At the r²SCAN+rVV10 level, AlN(101̄0), initially unterminated, after 1.1 N/nm² were exchanged for 3 Cl each (0.93 nm² supercell) shows a vacuum level shift relative to the unmodified surface, referenced to the electrostatic potential deep in the slab of 1.39 eV.
At the r2SCAN level, an O atom (bonded to 2 Ga and 1 Zn at 1.83 to 2.12 Å) in InGaZnO₄ in the amorphous state (pristine structure from quench run 2) (remark: such values missed their lab check; a learned potential made the glass) shows an oxygen-17 quadrupolar coupling C_Q of 4.42 MHz and an electric-field-gradient (EFG) asymmetry η of 0.32.
According to transition-state theory on HSE06-D3(BJ)//r²SCAN+rVV10, the etch step (*O)SiF3 + CF4(g) → *OCF3 + SiF4(g) (CF4 breaking the last Si-O back bond; once the site has reacted with 2 HF) on amorphous SiO2 with 4.1 OH per nm² (at the Si that starts bonded to F at 1.56, F at 1.57, F at 1.57 and O at 1.60 Å, whose 1.60 Å bond breaks, 1.45 nm² cell) (remark: r2SCAN+rVV10 missed its lab check on barriers; one patch of a glass that a learned potential made; one site of one small amorphous model; the surface is metastable, as it has a lower form) has a common logarithm of the rate in s⁻¹ per empty site for crossing the barrier from the gas at 1 Torr and 25 °C of -46.9, a common logarithm of the rate in s⁻¹ per empty site for crossing the barrier from the gas at 1 Torr and 250 °C of -26.0, a common logarithm of the rate in s⁻¹ per empty site for crossing the barrier from the gas at 1 Torr and 600 °C of -14.7, a log10 of the forward rate constant (s⁻¹) at 25 °C, starting from the adsorbed reactant of -38.8 and a log10 of the forward rate constant (s⁻¹) at 250 °C, starting from the adsorbed reactant of -17.1.
According to HSE06, the v(Si)–v(Si) complex in c-Si (charge -1, spin 1/2, about Cs symmetry, nucleus: Si with 3 Si at 2.37 to 2.44 Å, 4.36 Å from the atom with the most spin, mean of 2 alike) (remark: the ground state is unsure; may not be the lowest state of this charge; may be spin-contaminated; not the lowest state that a search found) has a N↑ − N↓ in the atom's Voronoi cell of 0.049 electrons, a s contribution to the site's PAW-sphere spin magnetisation of 0.011 electrons, an atomic p spin population ρ_p (PAW sphere) of 0.015 electrons and an integrated d spin density inside the atomic PAW sphere of -0.002 electrons.
At the RPBE//rev-vdW-DF2 level, the reaction 3 Ir(C2H4)2Cp(g) + SiHCl3(g) + 5/2 H2(g) → Ir3Si(s) + 3 CpH(g) + 6 C2H4(g) + 3 HCl(g) (remark: this method missed its lab check, putting depositions too far uphill) shows an E_elec(products) − E_elec(reactants) of -0.33 eV, a thermodynamic driving force as ΔG of reaction at 200 °C, each gas at 1 bar of -4.78 eV, a thermodynamic driving force as ΔG of reaction at 300 °C, each gas at 1 bar of -5.68 eV and a thermodynamic driving force as ΔG of reaction at 400 °C, each gas at 1 bar of -6.55 eV.
According to optB88-vdW//r²SCAN+rVV10, an inhibitor layer of butanethiol (bound by BuSH + OH* → C4H9S* + H2O) on amorphous WO₃ with 4.1 OH/nm² (model of the native oxide on W) (surface cell area 1.46 nm²) (remark: r2SCAN+rVV10 missed its lab check on layers' densities and losses; one patch of a glass that a learned potential made; the full layer is unfavourable at 200 °C and 100 Pa; this layer may not form) has a reaction energy per molecule for raising the grafting density from 3.4 to 4.1 nm⁻² of 0.11 eV.
At the r2SCAN level, the point defect N(O) in monoclinic HfO₂ (3-coordinate O site, mean O–Hf bond length 2.08 Å, spin-only moments 1 μB (charge +2) and 0 μB (charge +1), charge +2 in a higher-lying local minimum) (remark: one charge is never the lowest (negative U); the host also self-traps holes; from an extrapolated curve; such barriers missed their lab check, and real ones can be far lower) shows a classical barrier for hole capture at charge state +1 (configuration-coordinate diagram) of 0.02 eV and an E_b (Marcus), hole capture, q = +1 of 0.02 eV.
At the r²SCAN+rVV10 level, the added Ag atom (originally bonded to 3 Ag) carrying 1 I and 1 PMe3 on adatom-bearing Ag(111) (1.80 nm² supercell) shows a Bader atomic charge of Ag of 0.14 e, a combined Bader charge of the ligands of -0.12 e, an outward atomic displacement of Ag of 0.08 Å, a shortest Ag–surface bond length of 2.74 Å and a remaining surface coordination of the Ag atom, ligands excluded of 3.
At the ωB97M-V//ωB97X-D3(BJ) level, the gas-phase dissociation InH2(NHtBu)⁻ → InH(NHtBu)⁻ + H (remark: not checked against measurements) shows a D(0 K) of 1.86 eV.
According to ωB97X-D3(BJ), gaseous Pd(CO) (name: carbonylpalladium) has a Hirshfeld charge on Pd of 0.18 e and a charge on the carbonyl ligand from Hirshfeld population analysis of -0.18 e.
At the transition-state theory on optB88-vdW//r²SCAN+rVV10 level, HfI4 adsorbed on TiN(111) covered by a complete O layer continuing the N sublattice, with H on one third of the O atoms (surface cell area 0.93 nm²) (remark: not checked against measurements) shows an Arrhenius activation energy of molecular desorption at 250 °C of 1.36 eV, a log10 of the molecular desorption rate constant in s⁻¹ at 150 °C of 1.8, a log10 of the molecular desorption rate constant in s⁻¹ at 250 °C of 4.9, a log10 of the molecular desorption rate constant in s⁻¹ at 350 °C of 7.0 and a log10 of the molecular desorption rate constant in s⁻¹ at 450 °C of 8.5.
According to PBEsol, rutile-type TiO₂ with 1 Zr substituted for Ti per 8 formula units (monodomain epitaxial (001) film, misfit strain 0%, C2/m symmetry, a ≤ b in the ideal rutile setting, at 0 K and constant strain) (remark: the same calculation in r2SCAN+rVV10 missed its lab check; undoped rutile TiO2 comes out much too soft) has a smallest eigenvalue of the static dielectric tensor of 148, a middle principal value of the diagonalised static permittivity tensor of 226 and a static dielectric constant ε_s (largest principal component) of 329.